Computed values

When a neutral vacancy on the Sc sublattice (VSc) (site 2 of 3) in triclinic Sc5 Si1 Te5 [P-1, no. 2] (supercell of 33 atoms) is calculated with HSE03, the near-Fermi-level density of states (DOS, window half-width ≈ 0.4 eV) is 0.114 states/eV per atom.

We ran r2SCAN+D3(BJ)-ATM on monoclinic P1 Ru1 Se1 [P21/c, no. 14] and found that its cell volume per atom is 16.3 A^3/atom.